First-principles data

crystal  symmetry  method  result
ZrAgCsS3  P2_1/m, no. 11  r²SCAN+rVV10 shifted to the HSE06 gap  refractive index at 589 nm (at 18° from a) 2.48; refractive index at 589 nm (along b) 2.79; refractive index at 589 nm (at 41° from c) 2.85
Mn3NiLi3O8  P-1, no. 2  r²SCAN+U shifted to the HSE06 gap  refractive index at 589 nm (at 35° from c) 2.13; refractive index at 589 nm (at 56° from b) 2.37; refractive index at 589 nm (at 23° from a) 2.42
Al2AsS4  P4/nnc, no. 126  r²SCAN shifted to the HSE06 gap  refractive index at 589 nm (across c) 2.98; refractive index at 589 nm (along c) 2.50
CeNa2SbS4  P2/m, no. 10  r²SCAN shifted to the HSE06 gap  refractive index at 589 nm (nearly perpendicular to the bc plane) 2.40; refractive index at 589 nm (at 4° from c) 2.67; refractive index at 589 nm (along b) 2.70